{"compound": "trigonal Au₂CaNaP₂", "space_group": "P-3m1", "method": "DFT-r2SCAN", "E_form [eV/atom]": -0.73}